DFT results

Hf$_{2}$Zn$_{2}$SO$_{5}$ (P1) / DFT-r2SCAN / S–neighbour distance averaged over the 4 closest atoms: 2.488 Å
WScMg$_{2}$S$_{5}$O (P1) / DFT-r2SCAN / S–neighbour distance averaged over the 4 closest atoms: 2.537 Å
AgInSTe (Cc) / DFT-HSE06 / S–neighbour distance averaged over the 4 closest atoms: 2.543 Å
Mg2Cd2Hg2TeS5 (C2) / DFT-PBEsol / S–neighbour distance averaged over the 4 closest atoms: 2.522 Å / Te–neighbour distance averaged over the 4 closest atoms: 2.738 Å
In$_{2}$HgCu$_{2}$SeS$_{4}$ (Cm) / DFT-r2SCAN / S–neighbour distance averaged over the 4 closest atoms: 2.446 Å / Se–neighbour distance averaged over the 4 closest atoms: 2.531 Å
Ca2Cu4SeS3 (Cm) / DFT-HSE06 / S–neighbour distance averaged over the 4 closest atoms: 2.407 Å / Se–neighbour distance averaged over the 4 closest atoms: 2.505 Å
CdZn3S3Te (Cm) / DFT-HSE06 / S–neighbour distance averaged over the 4 closest atoms: 2.433 Å
Mg$_{3}$BeSeS$_{3}$ (Cm) / DFT-r2SCAN / S–neighbour distance averaged over the 4 closest atoms: 2.390 Å
Bi$_{4}$TeSO$_{12}$ (C222) / DFT-r2SCAN / S–neighbour distance averaged over the 4 closest atoms: 1.492 Å
HgAg$_{2}$GeTe$_{3}$S (Cm) / DFT-r2SCAN / S–neighbour distance averaged over the 4 closest atoms: 2.598 Å / Te–neighbour distance averaged over the 4 closest atoms: 2.764 Å
LiCuGa2Se3S (P1) / DFT-HSE06 / S–neighbour distance averaged over the 4 closest atoms: 2.335 Å
AlHg$_{2}$CuSeS$_{3}$ (Cm) / DFT-r2SCAN / S–neighbour distance averaged over the 4 closest atoms: 2.434 Å / Se–neighbour distance averaged over the 4 closest atoms: 2.541 Å
La$_{4}$SeS$_{3}$At$_{4}$ (Cm) / r2SCAN+D3(BJ) / S–neighbour distance averaged over the 4 closest atoms: 2.863 Å / Se–neighbour distance averaged over the 4 closest atoms: 2.913 Å
Ga$_{2}$Cu$_{2}$TeS$_{3}$ (C2) / DFT-HSE06 / S–neighbour distance averaged over the 4 closest atoms: 2.333 Å / Te–neighbour distance averaged over the 4 closest atoms: 2.571 Å
Bi$_{2}$Sn$_{2}$S$_{5}$ (Cm) / DFT-r2SCAN / S–neighbour distance averaged over the 4 closest atoms: 2.830 Å
AlZn$_{2}$AgS$_{3}$O (Cm) / DFT-r2SCAN / S–neighbour distance averaged over the 4 closest atoms: 2.367 Å / O–neighbour distance averaged over the 4 closest atoms: 2.056 Å
GaHg$_{2}$CuSe$_{2}$S$_{2}$ (P1) / DFT-r2SCAN / S–neighbour distance averaged over the 4 closest atoms: 2.437 Å
Be$_{4}$SO$_{3}$ (Amm2) / DFT-HSE06 / S–neighbour distance averaged over the 4 closest atoms: 1.989 Å
InMg$_{2}$NaSe$_{2}$S$_{2}$ (Fmm2) / DFT-HSE06 / S–neighbour distance averaged over the 4 closest atoms: 2.539 Å
ordered Mg$_{0.5}$Cd$_{0.5}$S (Pc) / DFT-r2SCAN / S–neighbour distance averaged over the 4 closest atoms: 2.513 Å
Cd$_{4}$SO$_{3}$ (Cm) / DFT-PBEsol / S–neighbour distance averaged over the 4 closest atoms: 2.462 Å / O–neighbour distance averaged over the 4 closest atoms: 2.225 Å
CdCu$_{2}$GeTeSSe$_{2}$ (Cm) / DFT-r2SCAN / S–neighbour distance averaged over the 4 closest atoms: 2.348 Å / Te–neighbour distance averaged over the 4 closest atoms: 2.639 Å
ZnCu$_{2}$SiSeSTe$_{2}$ (Cm) / DFT-HSE06 / S–neighbour distance averaged over the 4 closest atoms: 2.317 Å / Se–neighbour distance averaged over the 4 closest atoms: 2.457 Å
AgHg2InSeS3 (Cm) / DFT-r2SCAN / S–neighbour distance averaged over the 4 closest atoms: 2.546 Å / Se–neighbour distance averaged over the 4 closest atoms: 2.677 Å
CdHg₂SSeTe (P2₁) / DFT-r2SCAN / S–neighbour distance averaged over the 4 closest atoms: 2.574 Å / Te–neighbour distance averaged over the 4 closest atoms: 2.830 Å
Zn$_{3}$SeS$_{2}$ (Cc) / DFT-PBEsol / S–neighbour distance averaged over the 4 closest atoms: 2.326 Å
Ag2CdGeSeS3 (Cm) / DFT-r2SCAN / S–neighbour distance averaged over the 4 closest atoms: 2.469 Å / Se–neighbour distance averaged over the 4 closest atoms: 2.600 Å
Cu2ZnIn2S5 (Cm) / DFT-r2SCAN / S–neighbour distance averaged over the 4 closest atoms: 2.389 Å
MgCuInS3 (Cm) / DFT-r2SCAN / S–neighbour distance averaged over the 4 closest atoms: 2.420 Å
SnCu$_{2}$BeSeS$_{3}$ (P1) / DFT-HSE06 / S–neighbour distance averaged over the 4 closest atoms: 2.302 Å